Calculated properties

crystal	system	functional	remark	valence band discontinuity (Ev of ZrS2 minus Ev of the polar layer) [eV]	top of the ZrS2 valence band referred to the vacuum level under the polar layer [eV]	ΔEC (ZrS2 − polar layer) [eV]	ZrS2 CB edge vs. vacuum below the polar layer [eV]
ZrS2 monolayer supported on a polar α-In2Se3-like Al2Se3 monolayer	1×1 stacked on 1×1, lattice mismatch accommodated by straining the polar layer, polarized away from ZrS2 with its sixfold-coordinated side in contact	r2SCAN+rVV10	not checked against measurements	-0.101	-4.781	-0.462	-3.247